Calculated properties

compound  system  method  remark  Ga–O bond length before modification, averaged over the intact back bonds of raised surface Ga bonded to 3 added Br [angstrom]  mean interatomic distance r(Ga–O) in the modified structure for intact back bonds of outward-displaced surface Ga coordinated by 3 added Br [angstrom]
a rearranged form of bare β-Ga2O3(010), after adsorbing 7.3 HBr per nm²  1.37 nm² cell  r2SCAN+rVV10  a rebuilt layer, which a real surface needn't reach  1.829  1.962